Calculated properties

| formula | symmetry | system | method | remark | result |
|---|---|---|---|---|---|
| hafnium zirconium molybdenum nitride (HfZrMoN3) | P3m1, No. 156 | - | DFT-LDA | - | volume 10.7 Å³ per atom |
| ordered Cd0.5Zn0.5S | Ima2, No. 46 | -4.5% biaxial strain in the (100) plane, other dimensions held | r2SCAN+rVV10 | - | hole mass (harmonic mean over directions) 0.434 m_e |
| Ge2BiGaTe5 | P3m1, No. 156 | -3% biaxial strain in the (0001) plane | rev-vdW-DF2 | - | energy relative to the unstrained cell 12.79 meV/atom; mean in-plane stress, positive in tension -2.435 GPa |
| WPtO4 | Cmmm | - | PW91 | doubtful: it includes the strain energy of another functional's geometry | formation energy -1.29 eV per atom |